DFT results

rhombohedral AlGa3O8Zn2 (R-3m), -0.75% biaxial strain in the (0001) plane by DFT (PBEsol) → strain normal to the (0001) plane 0.495 %
rhombohedral BiFe2LaO6 (R32), -1.6% biaxial strain in the (0001) plane by DFT (PBEsol) → strain normal to the (0001) plane 1.457 %
rhombohedral ordered Mg0.5Zn0.5O (R3m), +1.6% biaxial strain in the (0001) plane by DFT (PBEsol) → strain normal to the (0001) plane -1.190 %
trigonal Mo2S2SeTe (P3m1), +0.5% biaxial strain in the (0001) plane by rVV10 → strain normal to the (0001) plane -0.253 %
CSnZr2 MAX phase (P63/mmc), -1.5% biaxial strain in the (0001) plane by DFT (r2SCAN) → strain normal to the (0001) plane 1.193 %
4H-Ge, +3% biaxial strain in the (0001) plane by DFT (PBEsol) → strain normal to the (0001) plane -1.127 %
trigonal InN3ScY (P3m1), +3% biaxial strain in the (0001) plane by DFT (PBE) → strain normal to the (0001) plane -1.551 %
rhombohedral ordered RuGe0.75Si0.25 (R3), -2.25% biaxial strain in the (0001) plane by DFT (r2SCAN) → strain normal to the (0001) plane 1.439 %
delafossite CuRhO2 (R-3m), -1.5% biaxial strain in the (0001) plane by DFT (PBEsol) → strain normal to the (0001) plane 1.227 %
trigonal AlAs2In2Sb (P3m1), -1.6% biaxial strain in the (0001) plane by DFT (PBEsol) → strain normal to the (0001) plane 0.972 %
hexagonal CNNbTa (P-6m2), +1% biaxial strain in the (0001) plane by DFT (PBEsol) → strain normal to the (0001) plane -0.307 %
trigonal ordered GaSe0.75S0.25 (P3m1), +1% biaxial strain in the (0001) plane by PBE+D3(BJ) → strain normal to the (0001) plane -0.648 %
pyrophanite (MnO3Ti), -4.5% biaxial strain in the (0001) plane by DFT (PBEsol) → strain normal to the (0001) plane 4.218 %
trigonal CSSc2 (P3m1), -1.5% biaxial strain in the (0001) plane by DFT (PBE) → strain normal to the (0001) plane 1.541 %
trigonal ordered Cd0.5Zn0.5O (P3m1), -1.5% biaxial strain in the (0001) plane by DFT (PBEsol) → strain normal to the (0001) plane 1.434 %
trigonal Mo3S3Se5W (P3m1), +3% biaxial strain in the (0001) plane by PBE+D3(BJ) → strain normal to the (0001) plane -1.089 %